DFT results

- rhombohedral Mg5Ag5Zn2 in R-3m, No. 166: r2SCAN meta-GGA absorptive part of the interband relative permittivity at 3 eV 8.7, absorptive part of the interband relative permittivity at 5 eV 2.1
- C10H12CuN6S2 in P21/c: r2SCAN+rVV10 Bader partial charge averaged over Cu sites 1.18 e, Bader partial charge averaged over C sites 0.54 e, Bader partial charge averaged over N sites -1.36 e, Bader partial charge averaged over H sites 0.10 e, Bader partial charge averaged over S sites 0.21 e